DFT results

With Boltzmann equation in r2SCAN+D4, we obtain for rhombohedral Bi₁₀Se₃ (space group R3̄m, rhombohedral) a share of the lattice thermal conductivity that is tunnelling between modes at 300 K by the Boltzmann equation in r2SCAN of 11.64 % and a mean width of the phonons, as a share of their frequency, in r2SCAN with dispersion forces at 300 K of 3.2 %. Calculations on monoclinic ZnSnSbP (space group Cc, monoclinic) with HSEsol yield a volume of 26.0 Å³/atom. With r2SCAN with the coupling to phonons, we obtain for cubic RuGa₁₂ (space group Im3̄m, cubic) a Sommerfeld coefficient γ in r2SCAN, with any correction for spin-orbit coupling of 11.65 mJ/(mol K²). Calculations on monoclinic MnSc₄S₇ (space group Cm, monoclinic) with DFT-r2SCAN yield a formation energy of -1.95 eV/atom. Calculations on V2WMo (space group Fm-3m) with Eliashberg theory (on r2SCAN's linear response, with PBEsol's spin-orbit correction) yield a product of λ and the phonons' mean square energy of 229 meV² and a logarithmic mean energy of the phonons that couple in r2SCAN, with any correction for spin-orbit coupling of 18.2 meV. Calculations on orthorhombic Pt₃Pb₂Te₂ (space group Pmmn, orthorhombic) with r2SCAN+rVV10 yield a magnetic moment of 0.00 μB/atom. With DFT-HSE06, we obtain for monoclinic NaGaW₂O₈ (space group C2/c, monoclinic) a magnetic moment of 0.00 μB/atom. Calculations on MnVSbO6 (space group P21/c) with r2SCAN+U yield a shear modulus of 69 GPa and a Young's modulus of 175 GPa. With DFT-HSE06, we obtain for orthorhombic ordered CdTe₀.₇₅Se₀.₂₅ (space group Pmm2, orthorhombic) a calculated least direct gap of 1.39 eV. With r2SCAN+D4, we obtain for rhombohedral aluminum monosulfide (AlS) (space group R3m, rhombohedral) a density of 2.24 g/cm³ and an energy above competing phases of 40 meV/atom. Calculations on IrCu (space group R-3m) with r2SCAN, with independent particles yield a film's extinction coefficient k at 365 nm of 3.11 and a film's refractive index n at 365 nm of 1.96. Calculations on tetragonal Ga₄GeBi₂Se (space group I4̄2m, tetragonal) with r2SCAN+rVV10 yield a free path beyond which half of the heat is carried at 300 K by the Boltzmann equation in r2SCAN of 86.5 nm and a share of the heat-carrying phonons' scattering that is by four-phonon collisions at 300 K by the Boltzmann equation in r2SCAN of 13.9 %. Calculations on the (111) surface of HoZnIn5 (space group P4/mmm) with r2SCAN+rVV10 yield a surface energy of 0.73 J/m2. Calculations on the (211) surface of pyrochlore La2Hf2O7 (space group Fd-3m) with r2SCAN+rVV10 yield a surface energy of 2.08 J/m2. With DFT-r2SCAN, we obtain for monoclinic beryllium diphosphide (BeP₂) (space group C2/c, monoclinic) a lattice thermal conductivity in its best direction at 300 K by the Boltzmann equation in r2SCAN of 90.98 W/(m K). With DFT-r2SCAN, we obtain for Ta4InC2 (space group Cmcm) a density of 13.95 g/cm³, an energy above competing phases of 260 meV/atom, a cohesive energy of 7.40 eV/atom and a states at Fermi level of 0.42 per eV per atom. Calculations on tetragonal ordered HgSn₀.₅Si₀.₅P₂ (space group I4̄, tetragonal) with DFT-r2SCAN yield a lattice thermal conductivity along a at 300 K by the Boltzmann equation in r2SCAN of 2.12 W/(m K), a lattice thermal conductivity along b at 300 K by the Boltzmann equation in r2SCAN of 2.12 W/(m K), a lattice thermal conductivity along c at 300 K by the Boltzmann equation in r2SCAN of 1.74 W/(m K), a free path beyond which half of the heat is carried at 300 K by the Boltzmann equation in r2SCAN of 93.9 nm, a mean lattice thermal conductivity with one isotope of each element at 300 K by the Boltzmann equation in r2SCAN of 2.01 W/(m K) and a share of the heat-carrying phonons' scattering that is by four-phonon collisions at 300 K by the Boltzmann equation in r2SCAN of 26.4 %. Calculations on Sc4AsSe3 (space group Pm-3m) with DFT-r2SCAN yield a shear modulus of 53 GPa and a Young's modulus of 134 GPa. With r2SCAN+rVV10, we obtain for rhombohedral Bi₂InTe₄ (space group R3̄m, rhombohedral) a magnetic moment of 0.00 μB/atom. With DFT-r2SCAN, we obtain for the (211) surface of Zr2Co6C (space group Fm-3m) a work function of 3.97 eV. With Boltzmann equation in r2SCAN+rVV10, with S's mass set to 79, we obtain for rhombohedral ZnAlAsS (space group R3m, rhombohedral) (temperature: 300, mass of: S, mass: 79.0) a mean lattice thermal conductivity at 300 K by the Boltzmann equation in r2SCAN, with one element's mass changed of 15.81 W/(m K), a lattice thermal conductivity in its best direction at 300 K by the Boltzmann equation in r2SCAN, with one element's mass changed of 16.12 W/(m K), a lattice thermal conductivity in its worst direction at 300 K by the Boltzmann equation in r2SCAN, with one element's mass changed of 15.19 W/(m K), a ratio of the best direction's lattice thermal conductivity to the worst's at 300 K by the Boltzmann equation in r2SCAN, with one element's mass changed of 1.06, a mean lattice thermal conductivity with one isotope of each element at 300 K by the Boltzmann equation in r2SCAN, with one element's mass changed of 16.08 W/(m K) and a mean width of the phonons, as a share of their frequency, at 300 K by the Boltzmann equation in r2SCAN, with one element's mass changed of 0.97 %. With DFT-r2SCAN, we obtain for orthorhombic Y₂ZrO₅ (space group Pnma, orthorhombic) a magnetic moment of 0.00 μB/atom. Calculations on monoclinic Rb₂PaF₇ (space group C2/c, monoclinic) with DFT-r2SCAN yield a density of 5.35 g/cm³, an energy above competing phases of -20 meV/atom and a cohesive energy of 5.17 eV/atom. Calculations on monoclinic hafnium tritelluride (HfTe₃) (space group P2₁/m, monoclinic) with optB86b-vdW yield a formation energy of -0.63 eV/atom. Calculations on monoclinic Y₂HgO₄ (space group C2/m, monoclinic) with DFT-HSE06 yield a calculated least direct gap of 3.82 eV and a calculated band gap with spin-orbit coupling of 3.73 eV. With r2SCAN, from the optical spectrum, we obtain for Heusler Co2FeSn (space group Fm-3m) a plasma energy of the free electrons of 6.06 eV. With DFT-HSE06, we obtain for ilmenite magnesium metatitanate a lattice thermal conductivity in its best direction at 300 K by the Boltzmann equation in HSE06 of 11.48 W/(m K). With DFT-r2SCAN, we obtain for rhombohedral Li₂Cd₂O₃ (space group R3̄m, rhombohedral) a bulk modulus of 122 GPa. Calculations on orthorhombic ScGeSe₃ (space group Cmc2₁, orthorhombic) with HSE06+D3 yield a magnetic moment of 0.00 μB/atom. With DFT-r2SCAN, we obtain for monoclinic Mn₃Ga₂Al₂ (space group C2/m, monoclinic) a shear modulus of 72 GPa and a Young's modulus of 173 GPa. With r2SCAN+rVV10, we obtain for rhombohedral aluminium sulfide (Al₂S₃) (space group R3̄c, rhombohedral) a calculated band gap of 2.88 eV. Measurements on Al2S3 (P61) find a band gap of 4.1 eV. With DFT-r2SCAN, we obtain for Sr3CaSi8 (space group R32) a density of 3.20 g/cm³, an energy above competing phases of 15 meV/atom, a cohesive energy of 4.14 eV/atom and a states at Fermi level of 0.15 per eV per atom.